| compound | system | method | remark | result |
|---|---|---|---|---|
| neutral aqueous hydrolysis of the Si–N linkage in a Si(NHSiH3)(OSiH3)(OH)-NHSiH3 cluster representing silicon oxynitride | 3 further explicit waters, in pure water, an alternative to the lowest path found, associative path | ωB97M-V/C-PCM//B3LYP-D4 | this method missed its lab check; ωB97M-V's Si-N barriers are far below those from measured etch rates | ΔG‡ at 25 °C (maximum rise in G from the reactants or any prior minimum) 94.4 kJ mol⁻¹ |
| aqueous cleavage of the Zn-O bond of Zn(OH)(H2O)2-OGa(OH)2(H2O) (a cluster model of an oxide of In, Ga, Zn or Sn, such as IGZO or ITO) by HF with H3O⁺ | 3 further explicit waters, etchant at 1 mol/L, its parts already together, a path on which the metal first binds the new group | ωB97M-V/C-PCM//B3LYP-D4 | this method missed its lab check; the metal has fewer neighbors than in many solids, so may react far more easily than its film; the metal may hold too few waters; ωB97M-V's barriers on metals are below measured ones; forms with a further bridge, which can be much lower, were left out | ΔG‡ at 25 °C (maximum rise in G from the reactants or any prior minimum) 29.1 kJ mol⁻¹; log10 of the per-bond transition state theory rate in s⁻¹ at 25 °C with 1 M preformed etchant complex 7.7 |
| Si–N bond rupture upon H2SO4 attack on the silicon nitride model compound SiF3-NHSiH3 in aqueous media | 3 further explicit waters, etchant at 1 mol/L, its parts already together, associative path | LC-ωPBE-D3(BJ)/SMD//B3LYP-D4 | this method missed its lab check; rough, as its top isn't a saddle; ωB97M-V's Si-N barriers are far below those from measured etch rates | maximum Gibbs energy rise from the reactants or any on- or off-path minimum to a later transition state at 25 °C 55.6 kJ mol⁻¹; log10 of the per-bond transition state theory rate in s⁻¹ at 25 °C with 1 M preformed etchant complex 3.1 |
| aqueous cleavage of the Zn-O bond of Zn(OH)(H2O)2-OGa(OH)2(H2O) (a cluster model of an oxide of In, Ga, Zn or Sn, such as IGZO or ITO) by oxalic acid | 3 further explicit waters, etchant at 1 mol/L, an alternative to the lowest path found, a path on which the metal first binds the new group | ωB97M-V/C-PCM//B3LYP-D4 | this method missed its lab check; rough, as a constrained structure stands in for a saddle; the metal has fewer neighbors than in many solids, so may react far more easily than its film; the metal may hold too few waters; ωB97M-V's barriers on metals are below measured ones; forms with a further bridge, which can be much lower, were left out | ΔG‡ at 25 °C (maximum rise in G from the reactants or any prior minimum) 32.6 kJ mol⁻¹ |
| Si(NH2)2(OH)-OSiH3 + HF2⁻ reaction in water (Si–O cleavage, silicon oxynitride cluster model) | 3 further explicit waters, etchant at 1 mol/L, a second alternative to the lowest path found, associative path | LC-ωPBE-D3(BJ)/SMD//B3LYP-D4 | this method missed its lab check | ΔG‡ at 25 °C (maximum rise in G from the reactants or any prior minimum) 83.4 kJ mol⁻¹ |
| the aqueous cleavage of the B-N bond of B(OH)2-NHBH2 (a cluster model of boron nitride) by F⁻ | 3 further explicit waters, etchant at 1 mol/L, associative path | LC-ωPBE-D3(BJ)/SMD//B3LYP-D4 | this method missed its lab check | ΔG‡ at 25 °C (maximum rise in G from the reactants or any prior minimum) 119.8 kJ mol⁻¹; log₁₀(k_TST/s⁻¹) per bond (25 °C, [etchant] = 1 M) -8.2 |
| the aqueous cleavage of the Zn-O bond of Zn(OH)(H2O)2-OGa(OH)2(H2O) (a cluster model of an oxide of In, Ga, Zn or Sn, such as IGZO or ITO) by HF | 3 further explicit waters, etchant at 1 mol/L, a path on which the metal first binds the new group | ωB97M-V/C-PCM//B3LYP-D4 | this method missed its lab check; the metal has fewer neighbors than in many solids, so may react far more easily than its film; the metal may hold too few waters; ωB97M-V's barriers on metals are below measured ones; forms with a further bridge, which can be much lower, were left out | ΔG‡ at 25 °C (maximum rise in G from the reactants or any prior minimum) 18.9 kJ mol⁻¹; log₁₀(k_TST/s⁻¹) per bond (25 °C, [etchant] = 1 M) 9.5 |
| NH3-promoted aqueous-phase hydrolysis of the Ga-As linkage in the Ga(OH)2(H2O)-AsH2 cluster representing GaAs | 3 further explicit waters, etchant at 1 mol/L, hydrolysis | ωB97M-V/SMD//B3LYP-D4 | this method missed its lab check; the metal has fewer neighbors than in many solids, so may react far more easily than its film; the metal may hold too few waters; ωB97M-V's barriers on metals are below measured ones | maximum Gibbs energy rise from the reactants or any on- or off-path minimum to a later transition state at 25 °C 90.2 kJ mol⁻¹; log₁₀(k_TST/s⁻¹) per bond (25 °C, [etchant] = 1 M) -3.0 |